First-principles data

## NbMn₄Mg [F4̄3m]
PBEsol results
magnetization M: 0.2 μB per atom

## 1T-manganese diselenide, +2.25% biaxial strain in the (0001) plane
r2SCAN+rVV10 results
magnetization M: 1.0 μB per atom
experimental value: MnSe2 (P-3m1): saturation moment per atom = 1.3 μB (monolayer, film, approximate, MBE-grown on GaSe-seeded GaAs)

## FePd₂Pt [Fmmm]
vdW-DF-cx results
magnetization M: 1.0 μB per atom

## CdNiC2O6 [R-3], -1% biaxial strain in the (0001) plane
TASK results
magnetization M: 0.2 μB per atom